1. alpha-tin [Fd3̄m]: MACE-MPA-0 (machine-learned potential) ΔE with respect to the β-tin structure -27.67 meV/atom